Simulation summary

r2SCAN meta-GGA gives Be8Na5KO11 [P-1, triclinic] a K 3p orbital occupancy per atom of 5.9, an occupied K 3p band center relative to the valence band maximum of -11.95 eV, an O 2p orbital occupancy per atom of 5.1 and an occupied O 2p band center relative to the valence band maximum of -1.93 eV.
r2SCAN meta-GGA gives PtY [Cmcm, orthorhombic] a Fermi-level density of states g(E_F) in the presence of SOC of 0.68 per eV per atom and an E_coh (SOC) of 5.92 eV atom⁻¹.
r2SCAN+U gives MoCoSr2O6 [P2_1/c, monoclinic] a volume per atom of 12.4 Å3/atom.
r2SCAN+rVV10 predicts that ZrAgTlTe3 [P2_1/m, monoclinic] has a mean Tl Bader volume of 30.5 Å^3, a mean Ag Bader volume of 20.6 Å^3, a mean Zr Bader volume of 15.1 Å^3 and a mean Te Bader volume of 37.6 Å^3.
r2SCAN meta-GGA predicts that NiBaS2 [P4/nmm, tetragonal] has a net magnetic moment μ of 0.00 μ_B/atom.
r2SCAN+U gives Cr2Ti3VP6O24 [P1, triclinic] a Cr 3d orbital occupancy per atom of 4.3, an occupied Cr 3d band center relative to the valence band maximum of -2.02 eV, a Ti 3d orbital occupancy per atom of 1.9, an occupied Ti 3d band center relative to the valence band maximum of -5.61 eV, a V 3d orbital occupancy per atom of 3.0 and an occupied V 3d band center relative to the valence band maximum of -3.13 eV.
r2SCAN meta-GGA predicts that HfPbSi2O7 [C2, monoclinic] has a convex hull distance ΔE_hull of 45 meV/atom, an E_coh per atom of 6.41 eV atom⁻¹, a ρ of 6.47 g cm⁻³ and a formation enthalpy with spin-orbit coupling of -2.882 eV atom⁻¹.
r2SCAN meta-GGA gives CsCl-type BeCo a bare Drude plasma energy of 7.22 eV, a lowest volume plasmon energy E_p of 20.20 eV, a LSPR quality factor −ε′/ε″ (λ = 633 nm) of 0.03, a total solar absorptance of an opaque surface of 35 %, a VLT (10 nm film) of 26 % and a mean imaginary dielectric constant ε₂ due to interband transitions at wavelengths of 800 to 2500 nm of 11.
HSE06 hybrid DFT gives K3Rb3Se4S2 [P-62m, hexagonal] a computed smallest valence-to-conduction band separation at the same k-point of 2.20 eV, a computed band gap with SOC of 1.75 eV and a computed smallest direct gap including spin–orbit coupling (SOC) of 2.09 eV.
r2SCAN meta-GGA predicts that RuSbAs [P2_1/c, monoclinic] has an electron mass parallel to the c-axis of 0.55 m_e, a conduction-band effective mass along the bc-plane normal of 0.62 m_e and a m_e*[010] of 2.1 m_e.
r2SCAN meta-GGA predicts that Zr2In [P63/mmc] has a bulk modulus of 104 GPa.
r2SCAN meta-GGA gives CaMgAu [P4/nmm] a shear elastic modulus of 21.2 GPa, a Young's modulus (Y) of 56.0 GPa, a lateral contraction ratio ν of 0.32, a ρ of 6.04 g cm⁻³, a bulk modulus of 51.5 GPa and an A^U of 0.30.
r2SCAN meta-GGA gives CuRh4Fe [P4/mmm, tetragonal] a maximum ρλ over the transport axes of 10.7 ×10⁻¹⁶ Ω m².
r2SCAN+rVV10 shifted to the HSE06 gap predicts that C2H6N2O2 [P21/c] has a long-wavelength refractive index of 1.59, a high-frequency dielectric constant of 2.52, a refractive index n (λ = 589 nm) of 1.60, a zero-frequency electronic birefringence Δn(0) of 0.194, a birefringence at a wavelength of 589 nm of 0.204 and a V_d of 54.
HSE06 hybrid DFT predicts that octalithium plumbate (Li8PbO6) [R-3, rhombohedral] has a computed smallest valence-to-conduction band separation at the same k-point of 4.21 eV, a computed band gap with SOC of 4.10 eV and a computed smallest direct gap including spin–orbit coupling (SOC) of 4.22 eV.
r2SCAN meta-GGA predicts that Al3Pt4MgSr2 [P-4m2, tetragonal] has a second-order elastic constant C11 of 141 GPa, a second-order elastic constant C12 of 56.0 GPa, a second-order elastic constant C13 of 87.2 GPa, a second-order elastic constant C33 of 132 GPa, a second-order elastic constant C44 of 35.6 GPa and a second-order elastic constant C66 of 7.7 GPa.
r2SCAN meta-GGA gives GaCdLiF6 [P-31c, trigonal] an effective mass of holes in the a–b plane of 2.6 m_e and a hole eff. mass (c direction) of 1.7 m_e.
r2SCAN meta-GGA gives LiLa2Ni4Si3 [P-4m2] a ⟨q_Bader⟩(Li) of 0.83 e, a ⟨q_Bader⟩(La) of 1.48 e, a ⟨q_Bader⟩(Ni) of -0.68 e and a ⟨q_Bader⟩(Si) of -0.36 e.
r2SCAN meta-GGA predicts that ZnAuNb [I4mm, tetragonal] has a mean Nb Bader volume of 15.5 Å^3, a mean Au Bader volume of 19.9 Å^3 and a mean Zn Bader volume of 13.4 Å^3.
r2SCAN+rVV10 shifted to the HSE06 gap gives PtCOCl2 [P4_2/m, tetragonal] a RI at 589 nm (polarization ⊥ c) of 2.24 and a n_c(589 nm) of 1.82.
r2SCAN meta-GGA predicts that SnNi2Ca [R-3m, rhombohedral] has a mean Ca Bader volume of 15.1 Å^3, a mean Ni Bader volume of 18.7 Å^3 and a mean Sn Bader volume of 26.8 Å^3.
r2SCAN+U predicts that BaCaMnF7 [P21/c] has a m_e*[010] of 22 m_e.
r2SCAN meta-GGA gives Rh8La2As [Amm2, orthorhombic] an imaginary dielectric function ε_2 (interband only) at 0.5 eV of 123, an imaginary dielectric function ε_2 (interband only) at 0.75 eV of 73, an imaginary dielectric function ε_2 (interband only) at 1 eV of 54, an imaginary dielectric function ε_2 (interband only) at 1.25 eV of 38, an imaginary dielectric function ε_2 (interband only) at 1.5 eV of 33 and an imaginary dielectric function ε_2 (interband only) at 2 eV of 22.
r2SCAN meta-GGA predicts that Hf2ZrPd4Si4 [Immm] has a volume-normalized absorption cross section of a small nanosphere in water (400–700 nm) of 13 μm²/μm³ and a volume-normalized absorption cross section of a small nanosphere in water (700–1350 nm) of 4.6 μm²/μm³.
r2SCAN meta-GGA predicts that HgBa2B2S6 [C2/m, monoclinic] has a m*_DOS (electrons) of 1.3 m_e, an effective density of states in the conduction band at 300 K of 3.8e+19 cm⁻³, an E_CB2 − E_CB1 of 1.66 eV, a hole effective mass of 0.66 m_e, a hole DOS effective mass of 1.9 m_e and an effective density of states in the valence band at 300 K of 6.5e+19 cm⁻³.
r2SCAN meta-GGA predicts that ZrHfAs [P-62m, hexagonal] has a reflectivity for light of wavelength 450 nm of 50 %, a reflectivity for light of wavelength 550 nm of 65 %, a reflectivity for light of wavelength 633 nm of 66 % and a reflectivity for light of wavelength 650 nm of 65 %.
r2SCAN+rVV10 shifted to the HSE06 gap gives MgHg4S5 [I-4m2] a long-wavelength refractive index of 2.72, a high-frequency dielectric constant of 7.39, a refractive index n (λ = 589 nm) of 2.66, a zero-frequency electronic birefringence Δn(0) of 0.053, a birefringence at a wavelength of 589 nm of 0.121 and a direct-transition absorption onset at α = 1 × 10⁴ cm⁻¹ of 0.98 eV.
r2SCAN+rVV10 gives Nd2BaS4 [Pnma, orthorhombic] a ⟨q_Bader⟩(Ba) of 1.48 e, a ⟨q_Bader⟩(Nd) of 1.96 e and a ⟨q_Bader⟩(S) of -1.35 e.
HSE06 hybrid DFT predicts that Sn3BaGe [Cm, monoclinic] has a computed energy band gap of 0.00 eV.
HSE06 hybrid DFT predicts that Ga2RaAs2O7 [R32, rhombohedral] has a computed smallest valence-to-conduction band separation at the same k-point of 5.61 eV, a computed band gap with SOC of 5.47 eV and a computed smallest direct gap including spin–orbit coupling (SOC) of 5.60 eV.
r2SCAN+U gives IrPtCoO6 [P-31c, trigonal] a logarithmic volume derivative of the magnetic moment of 0.47 and a bulk modulus of 136 GPa.
r2SCAN meta-GGA predicts that Ga3ZnPt4Sr2 [P-4m2, tetragonal] (remark: elastically unstable) has a ρ of 10.4 g cm⁻³.